Calculated properties

r2SCAN+rVV10 gives RbFeSe₂ (rubidium iron selenide) [#119] a maximum local moment m_max of 3.47 Bohr magnetons, a magnetization of 0.00 T and an energy advantage of parallel spin alignment over the best alternative arrangement of -424.6 meV per magnetic atom. In experiments on RbFeSe2 (C2/c), the ordered moment is 2.66 μB (for Fe, moment perpendicular to chain).
r2SCAN meta-GGA gives thiospinel CuTi₂S₄ [#227] a maximum local moment m_max of 0.28 Bohr magnetons, a magnetization of 0.06 T, an abs(P(E_F)) of 52 % and an energy advantage of parallel spin alignment over the best alternative arrangement of 7 meV per magnetic atom.